[LDA+U+SOC] GdH₃ (P6₃/mmc, #194): density of states within about 0.4 eV of the Fermi energy = 0.039 states/eV per atom, largest on-site spin moment = 6.825 μ_B, largest single-atom μ_orb (magnitude) = 0.010 μ_B
[OFR2] BaMg₂Pt (Cmcm, #63): density of states within about 0.4 eV of the Fermi energy = 0.548 states/eV per atom
[r2SCAN] PdPbS (Pca2₁, #29): density of states within about 0.4 eV of the Fermi energy = 0.258 states/eV per atom
[HSE12s] CaCuAuSn₂ (P2/m, #10), 1/1 superlattice: density of states within about 0.4 eV of the Fermi energy = 0.319 states/eV per atom
[N12] LaFeAl₃ (Pm-3m, #221): density of states within about 0.4 eV of the Fermi energy = 0.461 states/eV per atom
[r2SCAN] Zr₃Au₂In (P4/mmm, #123): density of states within about 0.4 eV of the Fermi energy = 0.853 states/eV per atom
[AM05] SrMg₂InO (P4/mmm, #123): density of states within about 0.4 eV of the Fermi energy = 0.354 states/eV per atom
[optB88-vdW] CuNiZn₂Ge (P2/m, #10), 1/1 superlattice: density of states within about 0.4 eV of the Fermi energy = 0.279 states/eV per atom
[PBEsol] Hf₂Pd₂Ni₂ZnGa (P-4m2, #115), 2/2 superlattice: density of states within about 0.4 eV of the Fermi energy = 0.599 states/eV per atom
[LDA] Mo₃W₃Ge₂ (R32, #155), 1/1 superlattice: density of states within about 0.4 eV of the Fermi energy = 0.491 states/eV per atom
[LDA (VWN)] InS (Fm-3m, #225): density of states within about 0.4 eV of the Fermi energy = 0.445 states/eV per atom
[HSEsol] V₃Mo₃Sn₂ (R-3, #148), 2/2 superlattice: density of states within about 0.4 eV of the Fermi energy = 0.398 states/eV per atom